- Bi4Se4TeS (#12): r²SCAN+rVV10 mean bond length between the Bi site and its 6 nearest neighbours 2.990 Å
- Ag2AlBiO4 (#10): hybrid DFT (HSE06) mean bond length between the Bi site and its 6 nearest neighbours 2.336 Å
- SnGeBi4Te8 (#12): r²SCAN+rVV10 mean bond length between the Bi site and its 6 nearest neighbours 3.166 Å
- La4BiAs2Te (#10): DFT (r2SCAN) mean bond length between the Bi site and its 6 nearest neighbours 3.282 Å
- bismuth selenochloride (BiSeCl) (#11): rev-vdW-DF2 mean bond length between the Bi site and its 6 nearest neighbours 2.904 Å